* PtNi$_2$O$_4$ in #74: r2SCAN+U elastic shear modulus 50 GPa, Young modulus 136 GPa
* Mn$_4$LuSi$_3$N in #63: r2SCAN meta-GGA crystallographic density D$_x$ 7.19 g/cm³, cohesion energy 4.58 eV atom⁻¹
* cristobalite-type BPO$_4$ in #82: r2SCAN meta-GGA formation enthalpy -2.48 eV atom⁻¹
* Bi4O7 in P-1: G0W0@r2SCAN (with r2SCAN's spin-orbit coupling added) calculated min. direct gap (G0W0, incl. SOC) 2.48 eV, lowest direct bandgap relative to the fundamental bandgap (one-shot GW with spin-orbit interaction) 0.15 eV
* Rh$_5$Co$_3$ in #38: r2SCAN meta-GGA total magnetic moment per atom 1.17 Bohr magnetons per atom
* zircon-type VScO$_4$ in #141: r2SCAN meta-GGA formation enthalpy -3.14 eV atom⁻¹
* Mn$_2$ZnTeO$_6$ in #146: r2SCAN+U+rVV10 atomic volume 11.2 Å3/atom
* Bi$_2$PtLa$_3$Sb in #160: r2SCAN+D4 elastic shear modulus 31 GPa, Young modulus 80 GPa
* Co4Ni7Zn in P4/mmm, u: 6.3, j: 0.84, double counting: fixed, kelvin: 600: PBEsol+DMFT at 600 K with U = 6.3 eV, J = 0.84 eV and a fixed double counting magnetic-ion character at the poorer band edge in DMFT, set to 0 if gapless or if a wide band determines the gap 0.00 %
* W$_4$HfC$_5$ in #160, compare: mixture: DFT (PBEsol) volume calculated with the PBEsol functional 10.65 Å3/atom, E$_{form}$ at the PBEsol level -0.297 eV atom⁻¹
* CoB in #141: r2SCAN meta-GGA elastic shear modulus 162 GPa, Young modulus 415 GPa
* AuCaAs in #194, (10$\bar{1}$2) slab: r2SCAN+rVV10 electron work function 3.71 eV
* VAg$_3$O$_4$ in #33: HSEsol calculated direct gap E$_g$^dir 1.90 eV, crystallographic density D$_x$ 6.52 g/cm³, energy relative to the most stable decomposition products 45 meV/atom
* TiGeMoO6 in P-421m: HSE06 hybrid DFT calculated E$_{gap}$ 0.88 eV
* V$_2$Fe$_4$CdO$_{12}$ in #194: r2SCAN+U crystallographic density D$_x$ 4.50 g/cm³, energy relative to the most stable decomposition products 86 meV/atom
* Sn$_2$RhCo$_3$Ti$_2$ in #224: r2SCAN meta-GGA formation enthalpy -0.46 eV atom⁻¹